First-principles data

| compound | system | theory | smallest distance between an cobalt atom and any ruthenium atom [Å] | Bader charge on the cobalt solute [e] | solute-induced expansion normal to the boundary (relative to the clean boundary) [Å] |
|---|---|---|---|---|---|
| Co-decorated (10-12)[1-210] symmetric tilt grain boundary in hcp Ru | substitutional at Ru site, 1.46 solute atoms/nm² | r2SCAN meta-GGA | 2.49 | 0.17 | -0.05 |